Computed values

formula  functional  remark  result
TiSi on GaP(110)  r2SCAN with HSE06 band edges  this method failed a lab check: a barrier's change between two contacts on one III–V crystal; this method failed a lab check: a barrier's change between two nitrides or other such compounds on Si or Ge  E_c − E_F at the interface 1.00 eV; E_F − E_v at the interface 1.23 eV
cubic VIr₃(100) contact to tetragonal Ba₄Sb₂O(001)  r2SCAN+rVV10 with HSE06 band edges  this method failed a lab check: a barrier's change between two metals on one substrate  E_c − E_F at the interface -0.16 eV; E_F − E_v at the interface 1.11 eV
tetragonal TaNi₂(001) contact to tetragonal GeO₂(100)  r2SCAN+rVV10 with HSE06 band edges  this method failed a lab check: a barrier's change between two metals on one substrate  E_c − E_F at the interface 0.25 eV; E_F − E_v at the interface 3.50 eV
P63/mmc Ti2AlC(0001) on Pm-3m KHgF3(110)  r2SCAN+rVV10 with HSE06 band edges  this method failed a lab check: a barrier's change between two metals on one substrate  E_c − E_F at the interface -0.29 eV; E_F − E_v at the interface 2.45 eV
MgGa2 on AlGaAs2(001)  r2SCAN with HSE06 band edges  this method failed its lab check  E_c − E_F at the interface 0.70 eV; E_F − E_v at the interface 1.04 eV
P6/mmm TaB2(10-11) on I41/amd GdVO4(110)  r2SCAN+rVV10 with HSE06 band edges  this method failed a lab check: a barrier's change between two metals on one substrate; 4f levels left out  E_c − E_F at the interface 0.47 eV; E_F − E_v at the interface 3.99 eV
LaH₂/ZnO(0001̄) metal-semiconductor junction  r2SCAN with HSE06 band edges  this method failed its lab check  E_c − E_F at the interface -0.48 eV; E_F − E_v at the interface 2.98 eV
Zr2Ag on BP(001)  r2SCAN with HSE06 band edges  this method failed its lab check  E_c − E_F at the interface 0.85 eV; E_F − E_v at the interface 1.09 eV
C₄₉-TiSi₂/CdSe(0001̄) metal-semiconductor junction  r2SCAN with HSE06 band edges  this method failed a lab check: a barrier's change between two contacts on one III–V crystal; this method failed a lab check: a barrier's change between two nitrides or other such compounds on Si or Ge  E_c − E_F at the interface -0.41 eV; E_F − E_v at the interface 1.83 eV
interface between Au(111) and SrF₂(110)  r2SCAN+rVV10 with HSE06 band edges  -  E_c − E_F at the interface 5.08 eV
cubic YPd₃(110) contact to orthorhombic LaLuO₃(100)  r2SCAN+rVV10 with HSE06 band edges  this method failed a lab check: a barrier's change between two metals on one substrate  E_c − E_F at the interface 3.19 eV; E_F − E_v at the interface 3.37 eV
Ru(0001) on MgGa2O4(001) (spinel structure)  r2SCAN+rVV10 with HSE06 band edges  -  E_c − E_F at the interface 1.45 eV
hexagonal TiSe(101̄0) contact to cubic YN(100)  r2SCAN+rVV10 with HSE06 band edges  this method failed a lab check: a barrier's change between two metals on one substrate  E_c − E_F at the interface 0.47 eV; E_F − E_v at the interface 0.59 eV
Rh(111)/monolayer PtS₂ junction  r2SCAN+rVV10 with HSE06 band edges  this method failed a lab check: a barrier's change between two contacts, against spectra  E_c − E_F at the interface 1.28 eV; E_F − E_v at the interface 1.37 eV
α-FeSi₂/InGaP₂(110) metal-semiconductor junction  r2SCAN with HSE06 band edges  this method failed a lab check: a barrier's change between two contacts on one III–V crystal; this method failed a lab check: a barrier's change between two nitrides or other such compounds on Si or Ge  E_c − E_F at the interface 0.93 eV; E_F − E_v at the interface 0.80 eV
Ti₅Te₄/β-Ga₂O₃(001) metal-semiconductor junction  r2SCAN with HSE06 band edges  this method failed its lab check  E_c − E_F at the interface 0.06 eV; E_F − E_v at the interface 4.12 eV
Ta/InAs(110) metal-semiconductor junction  r2SCAN with HSE06 band edges  this method failed a lab check: a barrier's change between two contacts on one III–V crystal; this method failed a lab check: a barrier's change between two nitrides or other such compounds on Si or Ge  E_c − E_F at the interface -0.23 eV; E_F − E_v at the interface 0.48 eV
MoB/BeTe(001) metal-semiconductor junction  r2SCAN with HSE06 band edges  this method failed its lab check  E_c − E_F at the interface 2.27 eV; E_F − E_v at the interface 0.14 eV
trigonal SiTe₂(0001) contact to cubic AlAs(110)  r2SCAN+rVV10 with HSE06 band edges  this method failed a lab check: a barrier's change between two metals on one substrate  E_c − E_F at the interface 1.03 eV; E_F − E_v at the interface 0.95 eV
Al₀.₈Sc₀.₂O₁.₅/4H-SiC gate stack  r2SCAN with hybrid band edges  a learned potential made the glass; this method failed a lab check: barrier for electrons  conduction band step from 4H-SiC to Al₀.₈Sc₀.₂O₁.₅ 1.216 eV
cubic Cr(100) contact to monoclinic CaGa₄O₇(100)  r2SCAN+rVV10 with HSE06 band edges  this method failed a lab check: a barrier's change between two metals on one substrate  E_c − E_F at the interface 0.54 eV; E_F − E_v at the interface 3.94 eV
NbZn3 on GaN(000-1)  r2SCAN with HSE06 band edges  this method failed its lab check  E_c − E_F at the interface 1.77 eV; E_F − E_v at the interface 1.38 eV
Nb/InAlP₂(110) metal-semiconductor junction  r2SCAN with HSE06 band edges  this method failed a lab check: a barrier's change between two contacts on one III–V crystal; this method failed a lab check: a barrier's change between two nitrides or other such compounds on Si or Ge  E_c − E_F at the interface 1.15 eV; E_F − E_v at the interface 1.09 eV
GdSi/Si(110) metal-semiconductor junction  r2SCAN with HSE06 band edges  this method failed its lab check; 4f levels left out  E_c − E_F at the interface 0.47 eV; E_F − E_v at the interface 0.65 eV
rhombohedral SrSn₂As₂(0001) contact to hexagonal Ba₄Ta₂O₉(0001)  r2SCAN+rVV10 with HSE06 band edges  this method failed a lab check: a barrier's change between two metals on one substrate  E_c − E_F at the interface 4.44 eV; E_F − E_v at the interface 1.16 eV
Ti₅Si₃/CdS(0001̄) metal-semiconductor junction  r2SCAN with HSE06 band edges  this method failed a lab check: a barrier's change between two contacts on one III–V crystal; this method failed a lab check: a barrier's change between two nitrides or other such compounds on Si or Ge  E_c − E_F at the interface 0.44 eV; E_F − E_v at the interface 1.73 eV
Cu₂Sb/Si(100) metal-semiconductor junction  r2SCAN with HSE06 band edges  this method failed its lab check  E_c − E_F at the interface 0.43 eV; E_F − E_v at the interface 0.69 eV
orthorhombic ScSi(001) contact to monoclinic InNbO₄(010)  r2SCAN+rVV10 with HSE06 band edges  this method failed a lab check: a barrier's change between two metals on one substrate  E_c − E_F at the interface 0.67 eV; E_F − E_v at the interface 4.20 eV
cubic Nb₃Au(100) contact to triclinic HfZrO₄(001) [baddeleyite (001)]  r2SCAN+rVV10 with HSE06 band edges  this method failed a lab check: a barrier's change between two metals on one substrate  E_c − E_F at the interface 0.89 eV; E_F − E_v at the interface 4.48 eV
amorphous La0.8Mg0.2O1.4 on Ga2AsSb  r2SCAN with hybrid band edges  a learned potential made the glass; this method failed its lab check  conduction band step from Ga₂AsSb to La₀.₈Mg₀.₂O₁.₄ 2.457 eV; valence band step from La₀.₈Mg₀.₂O₁.₄ to Ga₂AsSb 2.331 eV
YSi/AlP(001) metal-semiconductor junction  r2SCAN with HSE06 band edges  this method failed a lab check: a barrier's change between two contacts on one III–V crystal; this method failed a lab check: a barrier's change between two nitrides or other such compounds on Si or Ge  E_c − E_F at the interface 0.29 eV; E_F − E_v at the interface 1.97 eV
tetragonal Nb₃Si₂(100) contact to tetragonal ZnAl₂Se₄(001)  r2SCAN+rVV10 with HSE06 band edges  this method failed a lab check: a barrier's change between two metals on one substrate  E_c − E_F at the interface 1.24 eV; E_F − E_v at the interface 1.99 eV